Simulation summary

CdGa4As4S (#160) | r2SCAN meta-GGA | volumetric mass density 5.16 g/cm^3 | E_hull (compound itself excluded from the hull) 7 meV atom⁻¹ | E_coh per atom 3.19 eV per atom
NdW6Se8 (#148) | r²SCAN+rVV10 | volumetric mass density 10.04 g/cm^3 | E_hull (compound itself excluded from the hull) 158 meV atom⁻¹ | DOS at the Fermi level 0.47 per eV per atom
Nd2Mn3FeSi4 (P-4m2) | r2SCAN meta-GGA | volumetric mass density 6.01 g/cm^3 | E_hull (compound itself excluded from the hull) -1 meV atom⁻¹ | DOS at the Fermi level 0.20 per eV per atom
MnFe2Ga3 (#65) | r2SCAN meta-GGA | volumetric mass density 7.86 g/cm^3 | E_hull (compound itself excluded from the hull) 9 meV atom⁻¹ | E_coh per atom 3.67 eV per atom | DOS at the Fermi level 0.43 per eV per atom